{"compound": "orthorhombic Br₃Li₆N", "space_group": "Ibca", "system": "interstitial Br (Brᵢ)", "method": "DD-RSH-CAM", "(0/+) charge transition level above the VBM [eV]": 1.85, "(0/+) charge transition level below the CBM [eV]": 3.09, "(−/0) charge transition level above the VBM [eV]": 2.39, "(−/0) charge transition level below the CBM [eV]": 2.56}
{"compound": "zinc-blende GaAs", "space_group": "F-43m", "system": "O on As's site next to Si on As's site", "method": "DFT (r2SCAN)", "pairing energy for O_As[+] + Si_As[−] -> (O_As–Si_As)[0] (positive = bound) [eV]": 0.39}
{"compound": "orthorhombic Ga₂O₃", "space_group": "Pbcn", "system": "Mg replacing Ga (Mg_Ga)", "method": "r2SCAN with HSE06 band edges", "remark": "further charges may be stable", "unpaired electron number in the q = +1 state": 0.00, "unpaired electron number in the q = 0 state": 1, "unpaired electron number in the q = -1 state": 0.00}
{"compound": "D023-ZrGa3", "space_group": "I4/mmm", "system": "(101) surface, ending in Ga over Ga and Zr", "method": "DFT (r2SCAN)", "workfunction [eV]": 4.15}
{"compound": "tetragonal Ge₂Pt₂Y(112) slab", "space_group": "P4/nmm", "system": "PtGe-terminated, with Y₂Pt₂Ge₂ beneath", "method": "DFT (r2SCAN)", "workfunction [eV]": 4.24}
{"compound": "cubic BiRhSe", "space_group": "P2₁3", "system": "As replacing Se (As_Se)", "method": "hybrid DFT (HSE06)", "(−/0) charge transition level above the VBM [eV]": 0.00, "(−/0) charge transition level below the CBM [eV]": 0.70}
{"compound": "ScInS2", "space_group": "R-3m", "system": "N on S's site, in the growth that favours it most", "method": "r2SCAN with HSE06 band edges", "defect formation energy at the valence band maximum (q = 0) [eV]": 0.99, "defect formation energy at the valence band maximum (q = -1) [eV]": 0.99}
{"compound": "monoclinic Al₄Gd₄O₁₁(010) slab", "space_group": "Pm", "system": "terminated by half a layer of Gd₂O, with 2 O beneath", "method": "DFT (r2SCAN)", "shift of the outer Gd atoms toward the vacuum, relative to the slab midplane [Å]": -0.21, "shift of the outer O atoms toward the vacuum, relative to the slab midplane [Å]": 0.06}
{"compound": "tetragonal As₄Cd₂SiSn", "space_group": "I4̄", "system": "Al replacing Sn (Al_Sn), defect formation energy minimized over growth conditions", "method": "r2SCAN+rVV10 with HSE06 band edges", "defect formation energy at the valence band maximum (q = +1) [eV]": 1.36, "defect formation energy at the valence band maximum (q = 0) [eV]": 0.67, "defect formation energy at the valence band maximum (q = -1) [eV]": 0.68}
{"compound": "monoclinic Br₇Cs₂Ge₂Rb", "space_group": "C2/m", "system": "Ba replacing Rb (Ba_Rb), in equilibrium with the competing phases the host would decompose into", "method": "r2SCAN+rVV10 with HSE06 band edges", "defect formation energy E^f for a mid-gap Fermi level [eV]": 1.39}
{"compound": "wurtzite AlN", "space_group": "P6₃mc", "system": "Zn–vacancy complex (Zn_Al–V_Al)", "method": "hybrid DFT (HSE06)", "remark": "Zn_Al–v_Al(+1) can rearrange into a lower defect; Zn_Al–v_Al can rearrange into a lower defect", "(0/+) charge transition level above the VBM [eV]": 0.52, "(0/+) charge transition level below the CBM [eV]": 5.08}
{"compound": "rhombohedral O₂₅P₆Si₅", "space_group": "R3̄", "system": "N replacing O (N_O), 18f lattice site located at 0.02, 0.82, 0.41", "method": "r2SCAN with HSE06 band edges", "unpaired electron number in the q = +1 state": 0.00, "unpaired electron number in the q = 0 state": 1, "unpaired electron number in the q = -1 state": 0.00}